Calculated properties

At the r2SCAN+rVV10 level, a surface Ir atom (bonded to H and 9 Ir, and to P of the adsorbate; 1.1 Å below the adsorbate-free surface's top heavy atom) beside reacted PH3 (split into HP (on Ir and O), OH (with O from the slab, with no bond to the surface) and H (on Ir)) on Ir(111) surface with a 1/4 ML (2×2) oxygen overlayer in fcc hollow sites (adsorbate coverage of 0.98 per nm²) (remark: other products may be lower) shows a r(Ir-H) of 1.72 angstrom, a smallest bond length d(Ir–Ir) of 2.69 angstrom, a maximum Ir–Ir bond length of 2.83 angstrom and an Ir–P bond length to the adsorbate of 2.26 angstrom.